First-principles data

interstitial H near the interface of pseudomorphic Ge on Si(001), 5.8 Å into the Ge from interface 1, bonded to 2 Ge at charge +1, bonded to 1 Ge at charge -1; HSE06 (remark: one site in one model; a charge may be bound only by the small cell; this method missed its lab check); effective Hubbard correlation energy U of the defect at charge 0 -0.49 eV
the second transition state in the aqueous cleavage of the Si-O bond of Si(OH)3-OC(O)CH3 (a cluster model of deposited SiO2) by OH⁻, 3 further explicit waters, etchant at 1 mol/L, associative path; at this point: Si-O breaks; ωB97M-V/SMD//B3LYP-D4; Si–O(leaving group) Wiberg bond index 0.26; intrinsic atomic orbital partial charge on the central silicon atom 1.88 e; q_IAO(leaving O) -0.67 e
tetragonal rutile SnO₂, complex of a H interstitial and Ga replacing Sn, charge +1, spin 1/2, about C1 symmetry, nucleus: Sn with 6 O at 2.03 to 2.22 Å, 4.9 Å from the atom with the most spin; HSE06 (remark: the isotropic part lacks core polarization); smallest-magnitude principal value of the ¹¹⁹Sn hyperfine tensor 11.5 MHz; principal ¹¹⁹Sn hyperfine coupling constant of intermediate magnitude 13.3 MHz; A(¹¹⁹Sn) principal value (largest in magnitude) 13.4 MHz
B_Si in the vicinity of the HfO₂/Si(001) interface, 0.0 Å into the amorphous HfO2 from interface 1, the upper (001) face of Si against HfO2; HISS (remark: one site in one model; a metastable level in HSE06; includes a wider rearrangement of the stack; the same calculation in HSE06 missed its lab check); +1/0 trap level above the silicon valence band edge 1.19 eV
β-PbF₂(111) surface, reaction Pb* + F* + HCOOH(g) → Pb(HCOO)* + HF(g) at a top Pb atom (originally bonded to 7 F), 1.35 nm² cell; r2SCAN+rVV10 (remark: not checked against measurements; may include a rearrangement of the surface); ΔE_uptake of the ligand -0.08 eV
interstitial Ru in amorphous Sc₂O₃, charge +3, Fermi level at mid-gap, mean over cells' lowest sites; DD-PBE0 on r2SCAN geometries (remark: not checked against measurements; a learned potential made the glass); E_sol (ref. free Ru atom) -3.10 eV
diamond cubic Si (space group Fd-3m), Pt on Si's site next to interstitial O, net spin 1 μB at charge +1 and 0 μB at charge 0; HISS (remark: such values missed their lab check); Eem for electron capture at q = +1 (vertical, if radiative) 1.08 eV; vertical photoionization energy for electron emission from charge state 0 1.38 eV; optical ionization energy (vertical) for hole detrapping from charge +1 0.34 eV
decomposition CH₃CCH₂* → CH₃C* + CH₂* on θ-CuAl₂(101) with Al/Cu termination; rev-vdW-DF2; carbon–carbon distance in the transition structure (bond being broken) 2.35 Å; ν_imag of the transition state (magnitude, slab frozen) 128 cm-1; Bader charge on the adsorbate in the transition state (net) -2.04 e; E_ZPE(TS) − E_ZPE(IS) -0.09 eV
[Hf(C₅H₇O₂)₂(OH)₂(H₂O)](aq), pentagonal bipyramidal, singlet, ligand bound by 4 carbonyl O; ligand, in any protonation state: acetylacetonate; B3LYP-D4/C-PCM with no outer waters; r(O–H) for the most positive H 0.971 Å; ZPE 715.1 kJ/mol; CN(Hf) 7
AlN, complex of Zr replacing Al and Si replacing Al, charge 0, spin 1, about C1 symmetry; HSE06; sum of Al atomic spin populations 0.43 electrons; sum of N atomic spin populations 0.48 electrons; sum of Si atomic spin populations 0.03 electrons; sum of Zr atomic spin populations 1.06 electrons
amorphous InGaO_x (In/Ga = 2/1), O atom (bonded to 3 In; 3.14 Å from the defect) at an O vacancy holding one H (charge +1; as H on metal; the missing O was bonded to 4 In; nearest metals In at 2.1 Å, In at 2.1 Å, In at 2.4 Å, In at 2.5 Å and Ga at 3.4 Å); r²SCAN (remark: such values missed their lab check; a learned potential made the glass); ¹⁷O quadrupole coupling constant (C_Q) 3.73 MHz; asymmetry ηQ of the quadrupole coupling tensor 0.46
amorphous InGaO_x (In/Ga = 1/2), O atom (bonded to 2 In and 1 Ga; 2.38 Å from the defect) at interstitial H (charge -1; as a hydroxyl; nearest metals Ga at 2.4 Å, Ga at 2.5 Å, Ga at 2.8 Å, In at 2.9 Å and In at 3.2 Å); HSE06 on r2SCAN geometries (remark: such values missed their lab check; a learned potential made the glass; metals trap two of the electrons, and in HSE06 such forms are almost never as stable as charge +1; includes a lasting rearrangement of the glass); ¹⁷O quadrupole coupling constant (C_Q) 5.67 MHz
beta-Si₃N₄, complex of antisite Si on the N sublattice and B replacing Si, on the N site with 3 Si neighbours at a mean 1.74 Å, net spin 1 μB at charge -1 and 0 μB at charge -2, in a metastable form at charge -1; DD-r2SCAN (remark: one charge is never the lowest (negative U); the same atoms are lower as another defect; such values missed their lab check); Eem for electron capture at q = -1 (vertical, if radiative) 1.77 eV; vertical photoionization energy for electron emission from charge state -2 3.68 eV; vertical transition energy for radiative hole capture, initial charge state -2 3.27 eV; optical ionization energy (vertical) for hole detrapping from charge -1 5.18 eV
β-Ga₂O₃ (space group C2/m), complex of Zn replacing Ga and Sn replacing Ga, charge +1, spin 1/2, on the Ga site with 4 O at a mean 1.84 Å and the Ga site with 6 O at a mean 2.00 Å, about Cs symmetry; PBEsol on HSE06 geometries; sum of Ga atomic spin populations -0.01 electrons; sum of O atomic spin populations 0.97 electrons; sum of Sn atomic spin populations 0.00 electrons; sum of Zn atomic spin populations 0.04 electrons
3-atom niobium nucleus on α-cristobalite SiO₂(101) bearing 4.9 single (non-geminal) silanols per nm², lowest form found, unreacted with the surface; GGA-PBEsol (remark: the same calculation in r2SCAN+rVV10 missed its lab check; may include a change of the surface itself; rests on an intact structure that is metastable against reacting with the surface; the program warned about an electronic state); mean adsorption energy per atom relative to free atoms (positive = exothermic) 4.15 eV
gas-phase dissociation Ir(dmae) → Ir + dmae, dmae: 2-dimethylaminoethoxo; CCSD(T)//ωB97X-D3(BJ) (remark: not checked against measurements); bond dissociation energy D_0 3.66 eV